{"formula": "Co2NbRu", "sg": "P4/mmm", "xc": "r²SCAN", "real part ε_1 of the complex permittivity for 633 nm light": 3.2, "imaginary permittivity ε″ at 633 nm": 35}
{"formula": "AlAs2Sc6Se3", "sg": "C2/m", "xc": "r²SCAN", "real part ε_1 of the complex permittivity for 633 nm light": 1.8, "imaginary permittivity ε″ at 633 nm": 10}
{"formula": "CoHfPtRh", "sg": "Pmmm", "xc": "r²SCAN", "real part ε_1 of the complex permittivity for 633 nm light": 16, "imaginary permittivity ε″ at 633 nm": 25}
{"formula": "MnCoCuGa", "sg": "F-43m", "xc": "r²SCAN", "real part ε_1 of the complex permittivity for 633 nm light": -3.9, "imaginary permittivity ε″ at 633 nm": 13}
{"formula": "Ru6ZnZr5", "sg": "Immm", "xc": "r²SCAN", "real part ε_1 of the complex permittivity for 633 nm light": 9.2, "imaginary permittivity ε″ at 633 nm": 21}
{"formula": "GaIrPtZn", "sg": "F-43m", "xc": "r²SCAN", "real part ε_1 of the complex permittivity for 633 nm light": -0.88, "imaginary permittivity ε″ at 633 nm": 16}
{"formula": "Ni2SnY2", "sg": "P4/mbm", "xc": "r²SCAN", "real part ε_1 of the complex permittivity for 633 nm light": -3.3, "imaginary permittivity ε″ at 633 nm": 19}
{"formula": "SrCu3Zn2", "sg": "Cmcm", "xc": "r²SCAN", "real part ε_1 of the complex permittivity for 633 nm light": -16, "imaginary permittivity ε″ at 633 nm": 14}
{"formula": "Sr2La4P3O2", "sg": "I4/mmm", "xc": "r2SCAN+rVV10", "real part ε_1 of the complex permittivity for 633 nm light": 5.3, "imaginary permittivity ε″ at 633 nm": 5.0}
{"formula": "Co3La2Sn", "sg": "R-3m", "xc": "r²SCAN", "real part ε_1 of the complex permittivity for 633 nm light": 5.1, "imaginary permittivity ε″ at 633 nm": 20}
{"formula": "MoNb4SiSn2", "sg": "I4/mcm", "xc": "r²SCAN", "real part ε_1 of the complex permittivity for 633 nm light": 0.35, "imaginary permittivity ε″ at 633 nm": 25}
{"formula": "B6MoV2", "sg": "P6/mmm", "xc": "r²SCAN", "real part ε_1 of the complex permittivity for 633 nm light": -13, "imaginary permittivity ε″ at 633 nm": 15}
{"formula": "CrRuV4", "sg": "Cmmm", "xc": "r²SCAN", "real part ε_1 of the complex permittivity for 633 nm light": 7.9, "imaginary permittivity ε″ at 633 nm": 37}
{"formula": "CaZn2Si2", "sg": "P4/nmm", "xc": "r²SCAN", "real part ε_1 of the complex permittivity for 633 nm light": 16, "imaginary permittivity ε″ at 633 nm": 16}
{"formula": "B4Mo3Nb3", "sg": "Amm2", "xc": "r²SCAN", "real part ε_1 of the complex permittivity for 633 nm light": 7.3, "imaginary permittivity ε″ at 633 nm": 25}
{"formula": "Co5Ga3", "sg": "Cmmm", "xc": "r²SCAN", "real part ε_1 of the complex permittivity for 633 nm light": -4.9, "imaginary permittivity ε″ at 633 nm": 14}